[r²SCAN+rVV10] adsorbed CH2F2 on a bare α-Al2O3 (0001) surface, undissociated, 0.73 molecules/nm²: shortest F-Al bond length between adsorbate and surface = 1.91 Å, largest change in C–F bond distance upon adsorption = 0.107 Å, largest change in C–H bond distance upon adsorption = -0.005 Å